{"compound": "bond scission of adsorbed CH₂N that gives CH₂* and N* on molybdenum (110)", "method": "harmonic transition-state theory on r2SCAN+rVV10//rev-vdW-DF2", "remark": "the same calculation in rev-vdW-DF2 missed its lab check on barriers", "decadic logarithm of the forward rate coefficient in s⁻¹ at 200 °C": 3.9, "decadic logarithm of the forward rate coefficient in s⁻¹ at 300 °C": 5.6, "decadic logarithm of the forward rate coefficient in s⁻¹ at 400 °C": 6.7, "log10 of the reverse reaction rate per site in s⁻¹ at unit coverages and 300 °C": -2.9}
{"compound": "bond scission of adsorbed N₂H₄ that gives NH₂NH* and H* on iridium (111)", "method": "harmonic transition-state theory on rev-vdW-DF2", "remark": "this method missed its lab check on barriers", "decadic logarithm of the forward rate coefficient in s⁻¹ at 200 °C": 7.1, "decadic logarithm of the forward rate coefficient in s⁻¹ at 300 °C": 8.1, "decadic logarithm of the forward rate coefficient in s⁻¹ at 400 °C": 8.8, "log10 of the reverse reaction rate per site in s⁻¹ at unit coverages and 300 °C": 4.6, "log10 of the probability of reaction per surface impingement from the gas at 300 °C": 0.0}